First-principles data

compound  space group  theory  remark  result
Br6 Ni1 Tc1  P-31m  HSE06  -  calculated smallest valence-to-conduction band separation at the same k-point 2.48 eV
Co1 O6 Pb2 Te1  R-3  HSE06  -  calculated smallest valence-to-conduction band separation at the same k-point 3.51 eV; calculated electronic band gap E_g with SOC included 3.36 eV
Br2 Cl4 K2 Tc1  C2/m  HSE06  -  calculated smallest valence-to-conduction band separation at the same k-point 3.14 eV
Cs2 Pd1 Pt2 S4  Fmmm  r2SCAN+rVV10  -  calculated smallest valence-to-conduction band separation at the same k-point 1.15 eV; calculated electronic band gap E_g with SOC included 1.10 eV
Ba2 H6 Os1  Fm-3m  HSE06  -  calculated smallest valence-to-conduction band separation at the same k-point 3.38 eV; calculated electronic band gap E_g with SOC included 2.82 eV; calculated E_g^dir (with SOC) 3.12 eV
Br1 C1 Cl1 Tm2  P3m1  r2SCAN+rVV10  4f levels left out  calculated smallest valence-to-conduction band separation at the same k-point 1.25 eV
Na3Eu(PO4)2  C2/m  HSE06  -  calculated smallest valence-to-conduction band separation at the same k-point 2.92 eV
Ce1 Cl8 K1 Na2  P2/m  r2SCAN+rVV10  -  calculated smallest valence-to-conduction band separation at the same k-point 0.80 eV
Ba2Si2O5(OH)2·H2O  Fdd2  HSE06  -  calculated smallest valence-to-conduction band separation at the same k-point 6.59 eV; calculated electronic band gap E_g with SOC included 6.59 eV
Cd1 Hf3 O8 Rb2  R3m  HSE06  -  calculated smallest valence-to-conduction band separation at the same k-point 5.11 eV; calculated electronic band gap E_g with SOC included 4.79 eV; calculated E_g^dir (with SOC) 5.10 eV
cesium strontium bromide  Pnma  r2SCAN+rVV10  -  calculated smallest valence-to-conduction band separation at the same k-point 5.29 eV
Cr4 Ga3 N3 Sc2  C2/c  r2SCAN  -  calculated smallest valence-to-conduction band separation at the same k-point 0.57 eV
Cu2 Mg1 O8 P2  P1  HSE06  -  calculated smallest valence-to-conduction band separation at the same k-point 3.98 eV
Al1 Hf1 Ir1 Mg1  F-43m  HSE06  -  calculated smallest valence-to-conduction band separation at the same k-point 1.94 eV; calculated electronic band gap E_g with SOC included 1.52 eV; calculated E_g^dir (with SOC) 1.87 eV
Tl4OBrCl  P21/m  r2SCAN+rVV10  -  calculated smallest valence-to-conduction band separation at the same k-point 2.43 eV; calculated electronic band gap E_g with SOC included 2.13 eV
La2Np2O7  Fd-3m  HSE06  -  calculated smallest valence-to-conduction band separation at the same k-point 2.43 eV